Calculated properties

Q: What does DFT (r2SCAN) give for CaLi4O8Si2Sr in Pbcm?
A: The electron occupation of the 3p subshell per silicon atom is 0.9, the Si 3p-band center vs. VBM (occupied states) is -3.42 eV, the electron occupation of the 2p subshell per oxygen atom is 5.3 and the O 2p-band center vs. VBM (occupied states) is -1.83 eV.

Task: estimate the DFT (r2SCAN) result for HfMn4Ni15 in P4/mmm.
Answer: electron occupation of the 5d subshell per hafnium atom 3.3, centre of gravity of the occupied Hf 5d states with respect to the Fermi energy -3.31 eV, electron occupation of the 3d subshell per manganese atom 5.7, centre of gravity of the occupied Mn 3d states with respect to the Fermi energy -2.55 eV, electron occupation of the 3d subshell per nickel atom 8.8 and centre of gravity of the occupied Ni 3d states with respect to the Fermi energy -2.10 eV

Q: What does r2SCAN+rVV10 give for La6IrP2Se3 in C2/m?
A: The electron occupation of the 5d subshell per lanthanum atom is 2.0, the centre of gravity of the occupied La 5d states with respect to the Fermi energy is -2.99 eV, the electron occupation of the 4f subshell per lanthanum atom is 0.2, the centre of gravity of the occupied La 4f states with respect to the Fermi energy is -2.45 eV, the electron occupation of the 5d subshell per iridium atom is 8.1 and the centre of gravity of the occupied Ir 5d states with respect to the Fermi energy is -2.65 eV.

Task: estimate the r2SCAN+U result for O6PuRa2Yb in Fm-3m.
Answer: electron occupation of the 5d subshell per ytterbium atom 1.4, Yb 5d-band center vs. VBM (occupied states) -3.07 eV, electron occupation of the 4f subshell per ytterbium atom 13, Yb 4f-band center vs. VBM (occupied states) -1.40 eV, electron occupation of the 6d subshell per plutonium atom 1.7 and Pu 6d-band center vs. VBM (occupied states) -3.30 eV